Simulation summary

Compound; Space group; Case; Theory; Cell volume per atom [Å³/atom]
HfSnSe2Te2; P-3m1; -3.6% uniaxial strain along [0001]; HSE06+D3(BJ); 25.7